Calculated properties

- tin solute at the Σ3[1-10](111) symmetrical tilt grain boundary in body-centered cubic molybdenum, one impurity atom per 0.69 nm²: r2SCAN (remark: not checked against measurements) E(solute at its as-cleaved free-surface site) − E(solute on a substitutional site in bulk Mo) -2.44 eV